First-principles data

Crystal	Space group	Method	Cell volume per atom [Å³/atom]
Hf₂CaBaO₆	Pmm2	PET-OMat-S+D3(BJ) (machine-learned potential)	14.2